Calculated properties

RbAgPtF$_{6}$ [No. 149] / HSE06 (remark: doubtful) / mean electron effective mass 4.89 electron masses
C8H6N2O2Se4 [P-1], +1.6% biaxial strain in the (100) plane / rev-vdW-DF2 (remark: doubtful) / mean electron effective mass 0.78 electron masses
cubic BaZrO$_{3}$, under biaxial strain of -2% in the (110) plane / TM / mean electron effective mass 0.49 electron masses
SrB$_{2}$O$_{4}$ [No. 66], in the unit cell of CaB$_{2}$O$_{4}$ / r2SCAN / mean electron effective mass 0.90 electron masses